First-principles data

## Ga3Au3Se4Te2 in Cm, on the lattice of In3Ga3Se4Te2
r2SCAN+D3(BJ) results
electronic density of states near the Fermi level (within about 0.4 eV): 0.325 states/eV per atom

## NiCo3Ir in Imm2
SOGGA results
electronic density of states near the Fermi level (within about 0.4 eV): 1.312 states/eV per atom
largest local spin magnetic moment μ_spin: 1.636 μB

## Y6Si2PTe3 in C2/m, +3% biaxial strain in the (001) plane, other dimensions held
r2SCAN results
electronic density of states near the Fermi level (within about 0.4 eV): 0.244 states/eV per atom
strain energy per atom: 22.88 meV per atom
⟨σ∥⟩ (tension positive): 4.273 GPa

## Au3Cr in P6_3/mmc, spins up-up-down-down
PBEsol results
electronic density of states near the Fermi level (within about 0.4 eV): 0.495 states/eV per atom
largest local spin magnetic moment μ_spin: 3.570 μB
E − E(FM start): -81.80 meV per Cr atom

## CrPdSe4 in P2/m, spins alternating (010) planes
rev-vdW-DF2 results
electronic density of states near the Fermi level (within about 0.4 eV): 0.512 states/eV per atom
largest local spin magnetic moment μ_spin: 2.525 μB
E − E(FM start): 15.74 meV per Cr atom

## CuCoO4 in I4_1md, on the lattice of IrCuO4
r2SCAN results
electronic density of states near the Fermi level (within about 0.4 eV): 0.612 states/eV per atom
spin polarisation near the Fermi level: -50.91 %
C11: -4.06 GPa
C12: -188.3 GPa
C13: 85.78 GPa
C33: 181.2 GPa

## AuCu5Co4Hf6 in Amm2, -1.6% uniaxial strain along [001]
r2SCAN results
electronic density of states near the Fermi level (within about 0.4 eV): 0.695 states/eV per atom
strain energy per atom: 1.884 meV per atom
σ_uniaxial (tensile > 0): -2.225 GPa

## TiSn3S6Te2 in P3m1
r2SCAN+D3(BJ) results
electronic density of states near the Fermi level (within about 0.4 eV): 0.259 states/eV per atom

## Au3Mo4O12 in Im-3, +2% biaxial strain in the (001) plane
PBEsol results
electronic density of states near the Fermi level (within about 0.4 eV): 0.319 states/eV per atom
strain energy per atom: 12.60 meV per atom
⟨σ∥⟩ (tension positive): 8.682 GPa

## Sn2Os5Si in I4/mmm
BEEF-vdW results
remark: doubtful: the average over energy may be far from the value at the Fermi level itself, and can even change the other way
electronic density of states near the Fermi level (within about 0.4 eV): 0.717 states/eV per atom

## Al6Rh2NiCo2Ru in Pmm2
TM results
electronic density of states near the Fermi level (within about 0.4 eV): 0.343 states/eV per atom

## Ti3VC2P2 in P-3m1, +3.6% uniaxial strain along [0001]
r2SCAN results
electronic density of states near the Fermi level (within about 0.4 eV): 0.444 states/eV per atom
strain energy per atom: 14.21 meV per atom
σ_uniaxial (tensile > 0): 10.22 GPa